compound & symmetry & method & remark & magnetic moment per atom [μ_B/atom] \\
\hline
EuGe$_{39}$S$_8$Se$_{32}$ & P1 & DFT (r2SCAN) & the magnetic order is undecided & 0.09 \\
Be$_6$CuS$_{14}$TlZn$_6$ & R3 & DFT (r2SCAN) & - & 0.00 \\
Ge$_2$HfO$_9$Sr$_3$ & P$\bar{3}$m1 & DFT (r2SCAN) & - & 0.00 \\
B$_2$Ir$_2$Zn & I4/mmm & revTPSS & - & 0.00 \\
Ba$_2$O & P$\bar{3}$m1 & r2SCAN+rVV10 & - & 0.00 \\
LaNi$_2$Zn$_3$ & P6/mmm & DFT (r2SCAN) & - & 0.00 \\
CdMgP$_2$Sr & Cm & DFT (PBEsol) & - & 0.00 \\
O$_{12}$Sc$_4$Sn$_3$ & P$\bar{1}$ & hybrid DFT (HSE06) & - & 0.00 \\